DFT results

According to r2SCAN+rVV10, AlRe2 (I4/mmm) has an energy of formation of -0.29 eV/atom.
At the r2SCAN+rVV10 level, K2PdS2 (Immm) shows a bulk modulus of 41 GPa.